Simulation summary

YZr/a-Al₂O₃ by r²SCAN with HSE06 band edges (remark: a learned potential made the glass; doubtful) => Schottky barrier to the valence band 5.068 eV
Mg₃Ru/a-SiO₂ by DFT (r2SCAN) (remark: a learned potential made the glass) => gate electrode EWF 3.300 eV, separated-electrode WF 3.195 eV
P4/mmm MnIr(110) on Fm-3m Ca(110) by r²SCAN+rVV10 => work of separation W_sep 2.59 J/m², minimum interfacial distance 2.91 Å, contact potential difference Φ(film) − Φ(substrate) 1.91 eV
monoclinic Ca₃V₂O₈ (100)/orthorhombic Gd₃GaO₆ (110) interface by r²SCAN+rVV10 with HSE06 band edges (remark: 4f levels left out) => valence band offset E_v(film) − E_v(substrate) -0.29 eV, conduction band offset E_c(film) − E_c(substrate) -0.61 eV
P-3m1 La2O3(0001) on R-3m KLaTe2(10-14) by r²SCAN+rVV10 with HSE06 band edges => valence band offset E_v(film) − E_v(substrate) -2.03 eV, conduction band offset E_c(film) − E_c(substrate) 1.29 eV
bilayer with MoSTe on top of HfSe₂ by HSE06 with r²SCAN's spin-orbit shift (remark: unreliable, as it has next to no gap) => theoretical band gap E_g of the bottom layer 1.132 eV, theoretical band gap E_g of the top layer 1.490 eV
B1 MgO (100)/cubic Si (100) interface by r²SCAN+rVV10 => minimum interfacial distance 1.76 Å, interface dipole (ID) -2.59 eV
YAu on AlGaN2(0001) by r²SCAN with HSE06 band edges (remark: this method failed its lab check) => Schottky barrier to the conduction band 2.21 eV, Schottky barrier to the valence band 1.97 eV
face-centered cubic Ag (110)/cubic Mo₃Si (110) interface by r²SCAN+rVV10 => work of separation W_sep 3.34 J/m², minimum interfacial distance 2.71 Å, contact potential difference Φ(film) − Φ(substrate) 0.39 eV
Bi(0001) on CaZrO3(001) (orthorhombic perovskite structure) by r²SCAN+rVV10 with HSE06 band edges => Schottky barrier to the conduction band 2.37 eV
PtSi on Si(111), with segregated Sc by DFT (r2SCAN) => areal energy density of the interface 0.24 J/m²
bilayer with MoₓW₁₋ₓTe₂ (x = 0.25) on top of WTeSe by HSE06 with r²SCAN's spin-orbit shift => theoretical band gap E_g of the bottom layer 1.493 eV, theoretical band gap E_g of the top layer 1.223 eV
Mg₃La on a BP (001) substrate by r²SCAN with HSE06 band edges (remark: this method failed its lab check) => Schottky barrier to the conduction band 0.88 eV, Schottky barrier to the valence band 1.07 eV
MoSi2 on Si(001), with segregated Se by r²SCAN with HSE06 band edges (remark: this method failed its lab check) => Schottky barrier to the conduction band 0.52 eV, Schottky barrier to the valence band 0.60 eV
I4/mcm CuAl2(110) on P6222 TaGe2(0001) by r²SCAN+rVV10 => work of separation W_sep 2.87 J/m², minimum interfacial distance 2.64 Å, contact potential difference Φ(film) − Φ(substrate) 0.07 eV
Pt3Sn(111) on CaWO4(112) (scheelite structure) by r²SCAN+rVV10 => interfacial spacing d 1.65 Å